First-principles data

We ran r2SCAN+rVV10 on glassy In34.4Sn4.7O60.9 (remark: a learned potential made the glass; this method failed its lab check; its conductivities tend to be low) and found that its Allen-Feldman thermal conductivity (600 K) is 0.882 W/(m K).
We ran r2SCAN+rVV10 on glassy SiC5.667 (density 2.808 g/cm³) (remark: a learned potential made the glass; this method failed its lab check; its conductivities tend to be low) and found that its Allen-Feldman thermal conductivity (100 K) is 0.432 W/(m K), its Allen-Feldman thermal conductivity (150 K) is 0.752 W/(m K), its Allen-Feldman thermal conductivity (200 K) is 1.04 W/(m K), its Allen-Feldman thermal conductivity (250 K) is 1.28 W/(m K), its Allen-Feldman thermal conductivity (400 K) is 1.74 W/(m K) and its Allen-Feldman thermal conductivity (500 K) is 1.91 W/(m K).